Computed values

rutile TiO2, Ru-on-Ti substitution (Ru_{Ti}), net spin 1 μB at charge +3 and 2 μB at charge +2 by HISS (remark: the carrier changes its orbital on the way; depends on the cell's size; such barriers missed their lab check, and real ones can be far lower) -> Marcus barrier for electron capture in charge state +3 2.44 eV
BP (space group F-43m), O substituting for P at the (111) coherent twin boundary, a rotation twin, charge +1 by HSE06 on r²SCAN geometries (remark: not checked against measurements) -> dopant segregation energy at the site closest to the fault plane, taken from the side of the polar fault with the lower dopant energy, negative values meaning segregation is favored 0.067 eV, dopant segregation energy at the most favorable site near the fault, taken from the side of the polar fault with the lower dopant energy, negative values meaning segregation is favored 0.005 eV
wurtzite GaN (space group P63mc), complex of a Cd-on-Ga substitution and a Ga monovacancy (Cd_{Ga}–V_{Ga}), net spin 2 μB at charge -2 and 1 μB at charge -3 by r²SCAN + one-dimensional multiphonon theory with HSE06 coupling (remark: the pair isn't bound at some charges; from an extrapolated curve; such values missed their lab check badly, and real capture can be far faster) -> σ_n (direct multiphonon, 300 K, q = -2) 3.5e-21 cm²
ZrB2 (space group P6/mmm), Cd on Zr's site by DFT-r2SCAN (remark: not checked against measurements; may not be converged with the cell's size) -> solution energy of Cd relative to bulk Cd and bulk Zr 5.59 eV
c-BN, complex of a Mg-on-B substitution and a N monovacancy (Mg_{B}–V_{N}), charge +1, spin 1/2, about C3v symmetry, nucleus: B with 4 N at 1.54 to 1.61 Å, 2.37 Å from the atom with the most spin, mean of 6 alike by r²SCAN on HSE06 geometries (remark: in a test radical the isotropic part was over 25% off the all-electron value) -> ¹¹B isotropic HFCC 6.03 MHz, axial part b of the boron-11 hyperfine tensor (where A∥ = a + 2b) 1.02 MHz
zircon-type HfSiO4, complex of a F-on-O substitution and a Hf monovacancy (F_{O}–V_{Hf}), charge 0, spin 1/2, about C1 symmetry, nucleus: O with 1 Si at 1.61 Å and 2 Hf at 2.13 to 2.27 Å, 2.73 Å from the atom with the most spin by PBEsol on HSE06 geometries (remark: this charge is never the stable one; the sign means little, as η is near 1) -> ¹⁷O nuclear quadrupole coupling e²Qq/h -2.20 MHz
ZB GaAs, complex of a Sn-on-Ga substitution and an As monovacancy (Sn_{Ga}–V_{As}), charge 0 by DFT-r2SCAN (remark: such values missed their lab check; one k-point can split like atoms by about 0.3 eV) -> mean As 3d BE shift vs. defect-free bulk in the initial-state approximation (2 atoms 3.3 Å from the defect centre, lower-valued of 2 groups at this distance) -0.10 eV, As 3d BE shift vs. defect-free bulk in the initial-state approximation (single atom 3.3 Å from the defect centre, higher-valued of 2 environments at this distance) -0.04 eV, initial-state contribution to the As 3d XPS binding-energy shift from the pristine crystal, averaged over 2 atoms 3.8 Å from the defect centre 0.04 eV, mean As 3d BE shift vs. defect-free bulk in the initial-state approximation (2 atoms 4.1 Å from the defect centre, lower-valued of 2 groups at this distance) -0.09 eV, As 3d BE(defective) − BE(pristine), initial state only, 2-atom mean for the higher-valued of 2 kinds of site at 4.1 Å from the defect centre 0.21 eV, initial-state As 3d BE shift vs. pristine bulk (one atom, 4.8 Å from defect center) 0.22 eV
amorphous HfO2 surface with 6.7 nm⁻² OH, modified by OH→F replacement at 3.3 nm⁻², recoil ejection of F from the surface, kick along the outward normal to the F atom, which has 2 F-Hf bonds to the surface and lies 1.93 Å below the highest atom, 1.19 nm² cell at 0 K by r²SCAN molecular dynamics (remark: not checked against measurements; the fragment may still share charge with the slab where its flight was stopped; a learned potential made the glass) -> recoil energy threshold 9.63 eV, recoil threshold in units of the frozen-atom removal energy 1.26
amorphous InGaZnO4 with 6.9 OH per nm², loss peak (mostly the O-H stretch of weakly hydrogen-bonded OH bonded to Ga and In) in the infrared difference spectrum (after less before, reacting groups only, field normal to the surface, 20 cm-1 line width) of the step O-H* + O-SiH3* → (O)2SiH2* + H2 (earlier: SiH3(NiPr2) binds at O-H and loses NiPr2 as HNiPr2), 1.2 nm² cell by r²SCAN+rVV10 (remark: such values missed their lab check in r2SCAN+rVV10; one small patch, and a learned potential made the glass; the product may have lower forms) -> band position (harmonic approximation) 3673 1/cm
cubic SrTiO3 (Pm-3m) with Si/(Si+Ti) = 6.25% (1.0×10²¹ cm⁻³), periodic array of neutral dopants, at the undoped r2SCAN lattice, no spin-orbit coupling by LAK on r²SCAN geometries (remark: not checked against measurements) -> v_doped/v_undoped (conduction band velocity, supercell folding corrected, at the filling level for one electron per dopant) 0.97, unfolded CB spectral weight at E_F assuming 1 e⁻ per dopant 86 %, contribution of silicon orbitals to the conduction band at the hypothetical Fermi surface for one electron per dopant 0.1 %, contribution of the replaced host atom to the conduction band before doping, at the Fermi level for one electron per dopant 6.1 %
reaction Rh(C2H4)2(acac)* → Rh(C2H4)2* + acac* on Rh(111) precovered with 5.7 NH per nm², 1.57 nm² cell, acac: acetylacetonate by harmonic transition-state theory on optB88-vdW//rev-vdW-DF2 (remark: the same calculation in rev-vdW-DF2 missed its lab check on clean surfaces' barriers; the barrier may be far too high, as the path may not begin at the reactant's lowest pose; any barrier to entering the layer is left out; may be too fast, as any rise to the separated fragments isn't counted) -> log10 of the reactive sticking coefficient at 300 °C, neglecting site blocking by the layer -4.5
non-crystalline Ga-Zn oxide of metal composition Ga:Zn = 1:1, Zn atom (bonded to 5 O; to 4 O without the defect; 3.98 Å from the defect) at interstitial H (charge -1; as H on metal; nearest metals Zn at 1.7 Å, Zn at 1.8 Å, Ga at 3.0 Å, Ga at 3.1 Å and Ga at 3.1 Å) by LAK on r²SCAN geometries (remark: such values missed their lab check; a learned potential made the glass; usually not the lowest form at this charge) -> C_Q (e²qQ/h) of ⁶⁷Zn -30.4 MHz
the reaction CHC* → C2* + H* on Al/Cu-terminated θ-CuAl2(101) by RPBE//rev-vdW-DF2 (remark: the surface itself rearranges) -> activation energy from the adsorbed reactant 1.53 eV
the reaction SiH3N(CH3)2* → SiH2N(CH3)2* + H* on Si-terminated tetragonal MoSi2(112) precovered with 3.6 (Cp) per nm², 1.65 nm² cell by rev-vdW-DF2 (remark: this method missed its lab check on clean surfaces' barriers; the layer rearranges into a higher form than its reference, and a lower one may exist; the search may have missed a lower arrangement of the layer) -> activation energy from the adsorbed reactant 1.11 eV, energy of the activated complex relative to the reactant in the gas phase 0.73 eV
non-crystalline In-Ga oxide of metal composition In:Ga = 1:1, O atom (of a hydroxyl; neighbours Ga at 1.88 Å (which has 4 O), In at 2.12 Å (6 O); H at 0.994 Å; 0.99 Å from the defect) at interstitial H (charge +1; as a hydroxyl; nearest metals Ga at 2.5 Å, In at 2.7 Å, In at 2.7 Å, Ga at 2.8 Å and In at 3.1 Å) by DFT-r2SCAN (remark: not checked against measurements; a learned potential made the glass; without the cell's charged background, about 0.2 eV higher per unit of positive charge; with the core hole its sign may differ) -> initial-state O 1s core-level shift (CLS) from the mean O binding energy in the defect-free film 0.28 eV, ΔE_B(O 1s, initial state) with respect to the same site in the defect-free cell 0.70 eV
ordered Hf0.5Zr0.5O2 (space group Pc), complex of a C-on-O substitution and a Ga-on-Hf substitution (C_{O}–Ga_{Hf}), polar orthorhombic phase, Hf and Zr in alternate (001) planes, charge 0, spin 1/2, on the O site with 2 Hf and 1 Zr at a mean 2.11 Å, about C1 symmetry, nucleus: O with 1 Ga at 1.95 Å and 2 Zr at 2.02 to 2.10 Å, 2.96 Å from the atom with the most spin by r²SCAN on HSE06 geometries (remark: this charge is never the stable one; in a test radical the isotropic part was over 25% off the all-electron value) -> isotropic ¹⁷O hyperfine constant A_iso -8.62 MHz, uniaxial hyperfine constant b of the oxygen-17 nucleus (A∥ = a + 2b) -2.90 MHz
the gas-phase oxidative addition MoI4 + H2O → MoH(OH)I4 by ωB97X-D3(BJ) -> Hirshfeld charge of Mo in the first reactant 0.34 e, R_O–H (reacting bond in reactant 2) 0.96 Å, MBO(O–H) for the reacting bond in the second reactant 1.00, Hirshfeld charge on O in the second reactant -0.33 e
interstitial H atom close to the interface of amorphous HfO2 with single-layer WSe2, 5.6 Å into the amorphous HfO2 from interface 2, bonded to 1 O at charge +1, bonded to 3 Hf at charge -1 by HSE06+D3(BJ) (remark: one site in one model; one charge is only metastable; this method missed its lab check; includes rebonding) -> frozen-geometry 0 → -1 transition level above the valence-band top of monolayer WSe2 1.99 eV, E_rel (q: 0 → -1, after the vertical transition) 2.23 eV, 1D configuration coordinate offset ΔQ, charge states 0/-1 15.4 amu^½ Å
isolated Pt adatom at the B-type step (triangular microfacet) on Mg(0001) by RPBE (remark: the same calculation in r2SCAN+rVV10 missed its lab check on metal adatoms; the adatom is metastable, as it's lower once it enters or rearranges the surface) -> adsorption energy at the step foot, relative to the free atom (negative = bound) -5.926 eV
GaAl7N8 (space group #8), Al-site Bi, chemically ordered alloy, 4b site, 4 N neighbors, mean bond length 1.89 Å by DD-RSH-CAM (remark: spin-orbit coupling matters here, and is left out) -> (+1/+2) CTL above the VBM 2.51 eV, (+1/+2) CTL below the CBM 3.47 eV, (0/+1) CTL above the VBM 3.25 eV, (0/+1) CTL below the CBM 2.74 eV
H at an interstitial site in amorphous In-Hf-Zn oxide (In:Hf:Zn = 3:1:2 at. ratio), mean over sites by r²SCAN + transition-state theory (remark: a learned potential made the glass; not checked against measurements) -> common logarithm of the proton jump frequency in s⁻¹ from one O to another over the lowest barrier, charge state +1, at 100 °C 5.4, common logarithm of the proton jump frequency in s⁻¹ from one O to another over the lowest barrier, charge state +1, at 250 °C 7.6
non-crystalline In-Ga oxide of metal composition In:Ga = 1:2, O atom (bonded to 2 Ga; 2.62 Å from the defect) at an O vacancy holding two H (charge 0; as two H on metals; the missing O was bonded to 3 Ga; nearest metals Ga at 1.9 Å, Ga at 2.3 Å, Ga at 2.4 Å, Ga at 2.9 Å and Ga at 3.0 Å) by LAK on r²SCAN geometries (remark: such values missed their lab check; a learned potential made the glass) -> ¹⁷O quadrupole coupling C_Q (eQV_zz/h) -6.93 MHz
AlEt3 adsorbed on bare β-Si3N4(0001), coverage 0.67 per nm², intact by RPBE-D3//r²SCAN+rVV10 (remark: not checked against measurements; counts from the monomer, though the vapour can be largely dimers; the surface is metastable, as it has a lower form; at best metastable, as a reacted form is lower in r2SCAN+rVV10) -> binding energy to the surface (negative if bound) -3.62 eV
TiN(111)/a-HfO2/TiN(111) MIM structure with 5.2 added oxygen atoms per nm², O atom (bonded to 2 Hf at 2.19 to 2.29 Å and 3 Ti at 2.21 to 2.38 Å; 1.4 Å outside the electrode's outer plane) in a stack by r²SCAN ΔSCF (remark: atoms' shifts narrowly missed their lab check; one small model of the interface; the stack has a lower, rebuilt form; the oxide's binding energies are probably too high) -> O 1s core-electron binding energy (CEBE) from the Fermi level, with one-line calibration to experiment 531.67 eV
a bilayer of α-In2Se3-type In2S3 (fourfold side up) on α-In2Se3-type In2S3 (fourfold side down) in AbBcA AcBbA stacking, under a vertical pressure of 2 GPa, sites lettered from the bottom, anions in capitals by HSE06-D3(BJ) on r²SCAN+rVV10 geometries (remark: not checked against measurements; a layer's own planes slip at some shifts, so it may keep its form only by symmetry; sensitive to the layer spacing, which this method didn't relax) -> energy (enthalpy) relative to AbBcA BaCcB stacking 261.13 meV per unit cell
gaseous Zn(tBu)2, name: bis(tert-butyl)zinc by binary-encounter-Bethe (BEB) theory on G0W0 levels//ωB97X-D3(BJ) (remark: not checked against measurements) -> rate coefficient for ionization by electron impact (Maxwell–Boltzmann distribution, k_BT_e = 2 eV) 8.1e-16 m³/s, rate coefficient for ionization by electron impact (Maxwell–Boltzmann distribution, k_BT_e = 3 eV) 5.9e-15 m³/s, rate coefficient for ionization by electron impact (Maxwell–Boltzmann distribution, k_BT_e = 5 eV) 3.7e-14 m³/s, rate coefficient for ionization by electron impact (Maxwell–Boltzmann distribution, k_BT_e = 10 eV) 1.9e-13 m³/s
zinc blende AlN with Be on 25% of the cation sites and Ti on 25% of the cation sites, stress-free, one quasi-random Al24Be12Ti12N48 cell by HSE06 on r²SCAN+rVV10 geometries (remark: this method missed its lab check) -> calculated band-gap energy (counting any defect levels) 2.74 eV
bare Ir(111), C atom (bonded to 3 H and C; one of 8 alike) of intact adsorbed Ti(OiPr)4, coverage 0.63 per nm² by r²SCAN ΔSCF on r²SCAN+rVV10 geometries (remark: not checked against measurements) -> core-level C 1s binding-energy shift (relative to C bonded to 3 H and C in gaseous Ti(OiPr)4, after adding the adsorbate-free surface's work function) 0.12 eV, initial-state part of the C 1s shift (relative to C bonded to 3 H and C in gaseous Ti(OiPr)4, after adding the adsorbate-free surface's work function) 1.81 eV, final-state (screening) part of the C 1s shift (relative to C bonded to 3 H and C in gaseous Ti(OiPr)4, after adding the adsorbate-free surface's work function) -1.69 eV
Si (space group Fd-3m), W substituting for Si at the 90° Shockley partial, Burgers vector 1/6⟨112⟩, line along ⟨110⟩, glide plane (111), core structure: glide set, with the single-period reconstruction, one defect per 15.4 Å of line by HSE06 on r²SCAN geometries (remark: not checked against measurements) -> equilibrium charge state q at the dislocation core for E_F = E_VBM + E_g/2 0.00 e, stable q (bulk site, E_F − E_V = E_g/2) 0.00 e, ε(+1/0) − E_VBM,bulk at the core 0.18 eV, ε(0/-1) − E_VBM,bulk at the core 0.63 eV, charge transition level ε(0/-1) in the bulk, relative to the VBM 1.11 eV
o-Hf0.5Zr0.5O2 layer with a TiN(111) electrode on each side, Ti atom (bonded to 5 N at 2.05 to 2.16 Å and 1 O at 2.18 Å; bonded to the added O; 2.4 Å into the electrode from the electrode's outer plane that the polarization points towards) at O on N's site (1.2 Å into the electrode from the electrode's outer plane that the polarization points towards) in a stack by LAK ΔSCF on r²SCAN geometries (remark: atoms' shifts narrowly missed their lab check; one small model of the interface; the stack's own moments are left out) -> Ti 2p3/2 core-electron binding energy (CEBE) from the Fermi level, with one-line calibration to experiment 455.11 eV, Ti 2p binding energy shift with respect to the average peak position within the electrode without the defect 0.12 eV
adsorbate-free Mo(110), Hf atom (bonded to 4 O, and to Mo of the surface) of intact adsorbed Hf(OEt)4, coverage 0.65 per nm² by RPBE ΔSCF on r²SCAN+rVV10 geometries (remark: not checked against measurements; less sure for a transition metal in a compound) -> core-level Hf 4f7/2 binding-energy shift (relative to Hf bonded to 4 O in gaseous Hf(OEt)4, after adding the adsorbate-free surface's work function) -1.52 eV
a single Mn adatom on Pt(111) under 3% of biaxial tension by transition-state theory on r²SCAN+rVV10 with PBEsol's prefactor (remark: not checked against measurements; the slab's magnetism may be an artefact) -> adatom hop rate per path along the easy diffusion direction at 25 °C 7.4e+09 s⁻¹, adatom hop rate per path along the easy diffusion direction at 100 °C 2.5e+10 s⁻¹, adatom hop rate per path along the easy diffusion direction at 250 °C 9.6e+10 s⁻¹